With rev-vdW-DF2, we obtain for CHNH on the (321) surface of molybdenum (remark: this method missed its lab check) a formation energy (against CH4(g), NH3(g) and H2(g)) of 0.04 eV.